Computed values

Calculations on SrZn2SiAs (#107) with PET-OMAD-S (machine-learned potential) yield a V/N of 19.9 Å³ per atom.
Calculations on Ca3AuN (Pm-3m) (+2.4% uniaxial strain along [001], other dimensions held) with optB88-vdW yield an electronic DOS in a window of about ±0.2 eV centered on the Fermi energy of 0.523 states/eV per atom, a strain-induced change in total energy of 4.381 meV/atom and a stress along the uniaxial loading direction (positive for tension) of 2.587 GPa.
Calculations on Cu2AsTe (#187) (cell parameters taken from Pd2AsTe) with SCAN yield an electronic DOS in a window of about ±0.2 eV centered on the Fermi energy of 0.530 states/eV per atom and an average Fermi velocity of 7.198 10⁵ m/s.
Calculations on anti-CdI2-type Ti2O with DFT (r2SCAN) yield a bulk elastic modulus of 198 GPa.
With DFT (r2SCAN), we obtain for La4O4TeS (#65) a calculated energy gap of 2.79 eV.
Calculations on Sc3Bi2Se (#71) (cell parameters taken from Sc3Sb2Se) with PET-OMAD-S (machine-learned potential) (remark: without LO-TO splitting) yield a maximum zone-center phonon frequency (no LO-TO splitting) of 246 1/cm.
With SOGGA11, we obtain for Sr3W2O9 (#166) a calculated energy gap of 2.93 eV.
With SevenNet-l3i5 (machine-learned potential), we obtain for IrRhZnAl (F-43m) (-1.6% biaxial strain in the (110) plane) (remark: without LO-TO splitting) a maximum zone-center phonon frequency (no LO-TO splitting) of 297 1/cm.
Measurements on AlAs (F-43m) find a formation enthalpy of -116.3 kJ/mol (zincblende, 300 K). With DFT (PBEsol), we obtain for AlAs a ΔHf of -0.44 eV per atom.
Calculations on Y2TiRh3 (#123) (cell parameters taken from Sc2TiRh3) with DFT (PBEsol) yield an electron-phonon resistivity at 300 K of 27.7 μΩ-cm.
Calculations on Sr2RuGa (#160) with DFT (PBEsol) yield a ΔHf of -0.17 eV per atom.
With N12, we obtain for BeOsGe (#107) a V/N of 11.9 Å³ per atom.